Simulation summary

AlAs3Ga3P in Pmm2 by HSE12s+SOC => calculated smallest direct gap 1.831 eV